{"compound": "InRuSc", "space_group": "Cmcm, orthorhombic", "method": "r²SCAN", "interband ε2 (0.5 eV)": 39, "interband ε2 (0.75 eV)": 39, "interband ε2 (1 eV)": 32, "interband ε2 (1.25 eV)": 33, "interband ε2 (1.5 eV)": 24, "interband ε2 (2 eV)": 22}
{"compound": "Al₂RhSr", "space_group": "Cmcm, orthorhombic", "method": "r²SCAN", "interband ε2 (0.5 eV)": 64, "interband ε2 (0.75 eV)": 36, "interband ε2 (1 eV)": 26, "interband ε2 (1.25 eV)": 23, "interband ε2 (1.5 eV)": 13, "interband ε2 (2 eV)": 6.7}